Calculated properties

When gaseous Ga(acac)2 (name: bis(acetylacetonato)gallium) is calculated with binary-encounter-Bethe (BEB) theory on Hartree-Fock orbitals with an ωB97M-V threshold (remark: this method missed its lab check), the peak value of the total electron ionisation cross-section Q_ion is 30.2 Å².

We ran binary-encounter-Bethe (BEB) theory on G0W0 levels//ωB97X-D3(BJ) on gaseous PFCl (name: chlorofluorophosphorus) (remark: this method missed its lab check) and found that its peak value of the total electron ionisation cross-section Q_ion is 7.57 Å².

We ran binary-encounter-Bethe (BEB) theory on G0W0 levels//ωB97X-D3(BJ) on gaseous YO(OH) (name: hydroxooxoyttrium) (remark: not checked against measurements) and found that its peak value of the total electron ionisation cross-section Q_ion is 9.97 Å² and its position of the maximum in the electron ionisation cross-section is 78 eV.

We ran binary-encounter-Bethe (BEB) theory on G0W0 levels//ωB97X-D3(BJ) on gaseous MoMeCl (name: chloro(methyl)molybdenum) (remark: not checked against measurements) and found that its peak value of the total electron ionisation cross-section Q_ion is 13.4 Å² and its position of the maximum in the electron ionisation cross-section is 66 eV.

We ran binary-encounter-Bethe (BEB) theory on G0W0 levels//ωB97X-D3(BJ) on gaseous Al(C5Me5)Me2 (name: dimethyl(pentamethylcyclopentadienyl)aluminium) (remark: this method missed its lab check) and found that its peak value of the total electron ionisation cross-section Q_ion is 37.0 Å².

We ran binary-encounter-Bethe (BEB) theory on G0W0 levels//ωB97X-D3(BJ) on gaseous TiCl3(NHMe) (name: trichloro(methylamido)titanium) (remark: not checked against measurements) and found that its peak value of the total electron ionisation cross-section Q_ion is 19.1 Å² and its position of the maximum in the electron ionisation cross-section is 72 eV.

When gaseous Ir(C5Me5)(C2H4) (name: (ethylene)(pentamethylcyclopentadienyl)iridium) is calculated with binary-encounter-Bethe (BEB) theory on G0W0 levels//ωB97X-D3(BJ) (remark: not checked against measurements), the peak value of the total electron ionisation cross-section Q_ion is 42.2 Å² and the position of the maximum in the electron ionisation cross-section is 69 eV.

We ran binary-encounter-Bethe (BEB) theory on G0W0 levels//ωB97X-D3(BJ) on gaseous nPrSH (name: 1-propanethiol) (remark: this method missed its lab check) and found that its peak value of the total electron ionisation cross-section Q_ion is 13.2 Å².